Simulation summary

MACE-MPA-0 (machine-learned potential) gives Al$_{3}$N$_{7}$Sc$_{4}$ (space group Immm) ((001)-plane biaxial strain: -2.4%) an atomic volume of 10 Å3/atom.
r2SCAN meta-GGA gives zinc-blende germanium carbide an atomic volume of 12 Å3/atom.